Calculated properties

We ran r²SCAN on Sc5As4S [Immm] and found that its density is 4.63 g/cm³, its energy above competing phases is 3 meV/atom, its cohesive energy is 5.17 eV/atom and its states at Fermi level is 0.20 per eV per atom.